First-principles data

Calculations on the (0001) face of KZn(CO3)F (P-6c2) with r2SCAN+rVV10 yield a specific surface energy of 0.46 J/m^2.